Simulation summary

Within r2SCAN+rVV10, PtCuBe2 [Fm-3m] is found to have a formation energy per atom of -0.47 eV per atom.
Mg₂Hf₆CN₇ [Fm-3m] was studied in DFT-r2SCAN, where its formation energy per atom equals -1.74 eV per atom.
Pt₂GeS₆ [P-31m] was studied in TASK, where its calculated min. direct gap minus E_g (TASK mGGA) equals 0.07 eV.
Within r2SCAN+rVV10, NaBiCl4 [P21212] is found to have a cell volume per atom of 27.8 Å³ per atom.
Within DFT-r2SCAN, AuSiAs [R3m] is found to have a density of 7.33 g/cm^3, an E_compound − E_competing phases of 74 meV per atom and an energy of cohesion of 3.76 eV per atom.
Ir₂Si₃ [P6₃/mmc] was studied in DFT-r2SCAN, where its modulus of rigidity equals 62 GPa and its Young's modulus of elasticity equals 169 GPa.
WSe2 [R3m] was studied in r2SCAN with spin-orbit coupling, where its r2SCAN spin splitting at the valence band maximum equals 0.000 meV, its r²SCAN linear spin-splitting constant α_VBM equals 0.00 eV Å, its Rashba contribution to the spin texture at the valence band edge (r2SCAN) equals 0.00 %, its CB-edge spin splitting Δ_c from r2SCAN equals 182 meV and its valley splitting Δ_v of the valence band edge at the r²SCAN level equals 0.000 meV.
NaInSn₂P₄ [I-4] was studied in DFT-r2SCAN, where its modulus of rigidity equals 21 GPa and its Young's modulus of elasticity equals 55 GPa.